{"formula": "Ba3Ga2WO9", "sg": "P-3m1", "xc": "DFT (PBEsol)", "modulus of rigidity (Hill average) [GPa]": 68.78, "aggregate Young's modulus Y (VRH) [GPa]": 178.9, "elastic constant C11 [GPa]": 271.1, "elastic constant C12 [GPa]": 101.6, "elastic constant C13 [GPa]": 74.69}
{"formula": "CuNiIn3", "sg": "P3m1", "xc": "PET-OMat-S (machine-learned potential)", "modulus of rigidity (Hill average) [GPa]": 31.61, "aggregate Young's modulus Y (VRH) [GPa]": 83.18, "elastic constant C11 [GPa]": 107.2, "elastic constant C12 [GPa]": 60.87, "elastic constant C13 [GPa]": 46.65, "elastic constant C33 [GPa]": 158.8}
{"formula": "ScBiAl2O6", "sg": "R3", "xc": "PET-OMAD-S (machine-learned potential)", "modulus of rigidity (Hill average) [GPa]": 93.14, "aggregate Young's modulus Y (VRH) [GPa]": 235.8, "Γ-point frequency of the computational cell's topmost phonon branch [cm^-1]": 710.8, "energy relative to the composition-weighted average of BiAlO3 and ScAlO3 in their R3c forms [meV/atom]": 35.65, "Poisson's ratio νH in the Hill approximation": 0.266, "polycrystalline longitudinal sound velocity [km s⁻¹]": 6.723}
{"formula": "ZrSn2O6", "sg": "P-31m", "xc": "DFT-LDA", "modulus of rigidity (Hill average) [GPa]": 98.96, "aggregate Young's modulus Y (VRH) [GPa]": 256.2, "elastic constant C11 [GPa]": 362.3, "elastic constant C12 [GPa]": 172.6, "elastic constant C13 [GPa]": 155.8}